Calculated properties

Sn₂Au₂YCa (P3̄m1), at the lattice parameters of CaYCu₂Sn₂ by r²SCAN → mean NN distance 2.802 Å, mean distance d_avg of the 3 nearest atoms from the Au site 2.624 Å
HgCd3Zn4Te8 (R3m), +2.4% shear strain between [0001] and [1-100] by HSE06 → mean NN distance 2.704 Å, shortest Zn–X distance (X in the first shell) 2.656 Å, distance from zinc to the furthest atom in its first coordination sphere 2.721 Å
In2GaSbN4 (Amm2), on the lattice of In2GaAlN4 by r²SCAN → mean NN distance 1.990 Å, mean distance d_avg of the 4 nearest atoms from the Sb site 2.109 Å
Cd₃SSe₂ (P3m1), ε = +3.6% along [0001], all other strain components zero by r²SCAN → mean NN distance 2.634 Å, shortest Se–X distance (X in the first shell) 2.668 Å, distance from selenium to the furthest atom in its first coordination sphere 2.712 Å